Crystal	Symmetry	Theory	Volume [Å³ per atom]
tetragonal CSi₂	I4̄m2	r2SCAN	13